compound & space group & system & theory & remark & result \\
\hline
kesterite Cu₂BeSnSe₄ & - & - & r2SCAN & - & atomic volume 21.5 Å^3/atom \\
monoclinic Al₃CrO₆ & No. 7 & - & r2SCAN+U and HSE06 & - & C46 -2.3 GPa \\
O3-NaRhO₂ & - & calculated at 300 K & r2SCAN & - & intragrain lattice thermal conductivity along a for a grain size of 100 nm 33 W/(m·K); lattice thermal conductivity along the b axis within a single 100 nm grain 33 W/(m·K); κ_L along c in a single 100 nm grain 4.6 W/(m·K) \\
tetragonal silver orthosilicate (Ag₄SiO₄) & No. 86 & - & r2SCAN & - & static dielectric constant 8.9 \\
GeTa(PO4)3 & R3c & - & r2SCAN & has imaginary modes; without LO-TO splitting & highest phonon wavenumber at q = 0 (without LO–TO splitting) 1291 cm^-1 \\
rhombohedral SrNi₂(AsO₄)₂ & No. 148 & - & r2SCAN+U & without LO-TO splitting & highest phonon wavenumber at q = 0 (without LO–TO splitting) 911 cm^-1 \\
rhombohedral ZnInPS & No. 160 & - & r2SCAN & - & heat of formation -0.61 eV/atom \\
hexagonal Eu₂IrGa₃ & No. 194 & - & r2SCAN & - & vibrational free energy at 50 K 21 meV/atom; vibrational free energy at 100 K 16 meV/atom; vibrational free energy at 200 K -10 meV/atom; vibrational free energy at 298 K -47 meV/atom; vibrational free energy at 600 K -205 meV/atom; vibrational free energy at 1000 K -474 meV/atom \\
double perovskite NaBa₂ReO₆ & - & - & r2SCAN & has imaginary modes & minimum phonon frequency (negative if imaginary) -54 cm^-1; phonon cut-off frequency ν_max 837 cm^-1 \\
NaErGeO4 & Pnma & - & HSE06 & - & optical dielectric constant 2.96; refractive index (RI) 1.72; n_max − n_min 0.035; sub-bandgap reflectance 0.070; electronic polarizability volume 8.91 Å³ per formula unit \\
monoclinic bismuth orthoborate (BiBO₃) & No. 14 & - & r2SCAN & - & centre of the most intense infrared absorption band 1192 cm^-1; intensity of the strongest infrared line 1771 km/mol; IR intensity summed over all modes 5577 km/mol; highest polar LO phonon frequency 1355 cm^-1 \\
orthorhombic calcium pyrotantalate (Ca₂Ta₂O₇) & No. 36 & - & r2SCAN & - & refractive index for light polarized along the a axis 2.070; index of refraction for b-polarized light 2.005; refractive index for light polarized along the c axis 2.051 \\
tetragonal In₂GeSe & No. 122 & n-type carriers & HSE06+SOC & - & Seebeck coefficient at 600 K and a carrier concentration of 1e+18 cm⁻³ -186 μV K⁻¹; Seebeck coefficient at 600 K and a carrier concentration of 1e+19 cm⁻³ -71 μV K⁻¹ \\
Ta2W2O11 & R-3m & holes & HSE06+SOC & - & Seebeck coefficient at 300 K and a carrier concentration of 1e+18 cm⁻³ 792 μV K⁻¹; Seebeck coefficient at 300 K and a carrier concentration of 1e+19 cm⁻³ 594 μV K⁻¹; Seebeck coefficient at 300 K and a carrier concentration of 1e+20 cm⁻³ 395 μV K⁻¹; Seebeck coefficient at 300 K and a carrier concentration of 1e+21 cm⁻³ 197 μV K⁻¹ \\
monoclinic Bi₃O₄Cl & No. 15 & - & r2SCAN & - & vibrational free energy at 50 K 44 meV/atom; vibrational free energy at 100 K 39 meV/atom; vibrational free energy at 200 K 20 meV/atom; vibrational free energy at 298 K -9 meV/atom; vibrational free energy at 600 K -136 meV/atom; vibrational free energy at 1000 K -362 meV/atom \\
monoclinic ZnBe₂Te₃ & No. 9 & valence-band holes & r2SCAN+SOC & - & Seebeck coefficient at 900 K and a carrier concentration of 1e+18 cm⁻³ 605 μV K⁻¹; Seebeck coefficient at 900 K and a carrier concentration of 1e+19 cm⁻³ 408 μV K⁻¹; Seebeck coefficient at 900 K and a carrier concentration of 1e+20 cm⁻³ 220 μV K⁻¹; Seebeck coefficient at 900 K and a carrier concentration of 1e+21 cm⁻³ 82 μV K⁻¹ \\